Calculated properties

Crystal	Space group	System	Functional	Remark	Result
Pd8Cd5Au3Bi2	No. 8	-	DFT-r2SCAN	-	energy of formation -0.25 eV per atom
AuCu2In4	C2/m	(100) surface, 7.1 Å film	DFT-r2SCAN	doubtful: the k-mesh, or the interpolation on it, may be too coarse	work function 4.09 eV
SnTiNb2S8	No. 5	-	r2SCAN+D3(BJ)	-	calculated band gap 0.00 eV
AgNCO	No. 11	substitutional Se on the N site, 1 in 12	optB88-vdW	-	net spin moment of the cell 1 μB; largest spin moment on one atom 0.260 μB
Ba3AgSb2O9	No. 164	neutral Ag-on-Sb antisite, 45-atom cell, from the pure elements	DFT-HSE06	doubtful: it includes the strain energy of another functional's geometry	defect formation energy 5.97 eV
Pt3NiO8	-	neutral Pt vacancy in a sheet, 36-atom cell	DFT-HSE06	-	calculated widest gap near the Fermi level 1.373 eV; calculated gap between filled and empty levels 1.373 eV; largest spin moment on one atom 0.507 μB
V11Pt	No. 71	(001)-oriented surface, 6.2 Å film	DFT-r2SCAN	-	density of states within about 0.2 eV of the Fermi level 1.404 states/eV per atom
Hf4SiC2	No. 11	neutral Hf vacancy (3-fold site), 28-atom cell, from the pure elements	r2SCAN-L	doubtful: it includes the strain energy of another functional's geometry	defect formation energy 4.53 eV
Y2PTe	R-3m	As substituting for P, 7.69% As	optB88-vdW	-	density of states within about 0.4 eV of the Fermi level 0.363 states/eV per atom
Sn4Ge3Si5	No. 6	substitutional Mg on the Sn site (next to 2 Si and 2 Sn), 1 in 8	PET-OMat-S (machine-learned potential)	-	substitution energy 0.51 eV
Nb2NiS4	No. 2	-	WC	-	density of states within about 0.4 eV of the Fermi level 0.673 states/eV per atom
HfTa2Nb5N8	No. 1	neutral N vacancy (site 1 of 8), 32-atom cell, from the pure elements	DFT-PBEsol	-	defect formation energy 3.01 eV
MoRu3Al2	Cmmm	-	MACE-MPA-0 (machine-learned potential)	-	elastic Debye temperature 507.1 K
In3GaTe4	No. 166	(11-20)-oriented surface, 10.7 Å film	HISS	-	work function 4.53 eV
InGaAlP3	No. 36	-	SevenNet-l3i5 (machine-learned potential)	-	lowest optical phonon at the zone centre (negative if imaginary) 60.27 cm⁻¹
KAuCl4	No. 14	(001)-oriented surface, 6.0 Å film	DFT-HSE06	-	surface energy 0.06 J/m²